When the reaction Si-O + H2 → Si-H + H-O of one molecule with one Si-O bond in low-density non-crystalline SiO2 (single 1.62 Å bond picked for low TS energy, attacked Si 4-fold coordinated by O, leaving O 2-fold coordinated by Si, bond angle at that O 129°) is calculated with r²SCAN on r²SCAN+rVV10 geometries (remark: the same calculation in r2SCAN+rVV10 missed its lab check on reaction energies; the glass is a bond-switching model), the reaction energy (from the free gas and the empty glass, negative if favourable) is 1.49 eV.